First-principles data

LAK on r2SCAN geometries run on amorphous phase of InGaZnO4 (3 K/ps quench), O atom (bonded to 2 In and 2 Zn; 2.32 Å from the defect) at an O vacancy (charge +2; the missing O was bonded to 2 In, 1 Ga and 1 Zn; nearest metals Zn at 2.0 Å, In at 2.4 Å, Ga at 2.6 Å, In at 2.8 Å and Zn at 3.2 Å) (remark: such values missed their lab check; a learned potential made the glass) finished: quadrupole coupling C_Q of ¹⁷O = -3.57 MHz
DFT-r2SCAN run on amorphous InGaZnO_x (In/Ga/Zn molar ratio 5/1/6), O atom (bonded to 2 In and 2 Zn; 3.49 Å from the defect) at an O vacancy (charge 0; the missing O was bonded to 3 In and 1 Zn; nearest metals In at 1.5 Å, Zn at 1.8 Å, In at 2.3 Å, In at 2.9 Å and Zn at 3.3 Å) (remark: such values missed their lab check; a learned potential made the glass) finished: quadrupole coupling C_Q of ¹⁷O = 2.84 MHz, field-gradient asymmetry η = 0.56
DFT-r2SCAN run on amorphous InGaZnO_x (In/Ga/Zn molar ratio 1/2/1), O atom (bonded to 1 Ga and 2 Zn; to 1 Ga and 3 Zn without the defect; 3.81 Å from the defect) at an O vacancy (charge +2; the missing O was bonded to 3 Ga; nearest metals Ga at 2.0 Å, Ga at 2.1 Å, Ga at 2.2 Å, Zn at 2.7 Å and Zn at 3.1 Å) (remark: such values missed their lab check; a learned potential made the glass) finished: quadrupole coupling C_Q of ¹⁷O = 3.28 MHz, field-gradient asymmetry η = 0.60
HSE06 on r2SCAN geometries run on amorphous InGaZnO_x (In/Ga/Zn molar ratio 3/1/2), O atom (bonded to 2 In and 1 Ga; 2.76 Å from the defect) at interstitial H (charge +1; as a hydroxyl; nearest metals Zn at 2.5 Å, In at 2.5 Å, Zn at 2.7 Å, In at 2.8 Å and Ga at 3.5 Å) (remark: such values missed their lab check; a learned potential made the glass; includes a lasting rearrangement of the glass) finished: quadrupole coupling C_Q of ¹⁷O = 5.26 MHz